* α-cristobalite SiO2(101) slab with single (Q3) silanols at a coverage of 4.9 nm⁻², C atom (in C3H10N, which has no bond to the surface; bonded to 3 H and C) of reacted HNEtMe (turned into C3H10N (with H from the slab, with no bond to the surface)), adsorbed at a surface density of 0.61 × 10¹⁴ per cm²: HSE06 ΔSCF on r2SCAN+rVV10 geometries (remark: its lab check passed, but had no case like this; other products may be lower) core-level C 1s binding energy (from the vacuum level of the adsorbate-free surface, calibrated to one measured line) 291.03 eV
* clean Ru(0001), C atom (in C6H7; bonded to H and 2 C, and to Ru of the surface; one of 4 alike) of reacted Pt(MeCp)Me3 (split into C2H6Pt (on Ru), C6H7 (on Ru) and CH3 (on Ru)), adsorbed at a surface density of 0.99 × 10¹⁴ per cm²: RPBE ΔSCF on r2SCAN+rVV10 geometries (remark: its lab check passed, but had no case like this; other products may be lower) core-level C 1s binding energy (from the Fermi level, calibrated to one measured line) 284.03 eV